Crystal; Symmetry; Case; Theory; Calculated largest energy gap near the Fermi level [eV]; Calculated E_LUMO − E_HOMO [eV]; experimental value
W2SSe3; P-1; neutral Se-on-S antisite, 24-atom cell; PBE0@PBE; 2.087; 2.087; -
2H-SiC; P6₃mc; -; DFT (PBEsol); 2.116; 2.116; band gap = 3.2 eV (2H)
ordered ZnSn₀.₅Ge₀.₅O₃; R3; Sn_Zn⁰ (site 2 of 2), 40-atom cell; DFT (PBE); 0.853; 0.382; -
Rh2O3(III)-type In₂O₃; -; Zn_In (site 1 of 2), 1 in 16; r2SCAN meta-GGA; 1.140; 0.000; undoped In2O3 (Ia-3): band gap = 2.8 eV (indirect)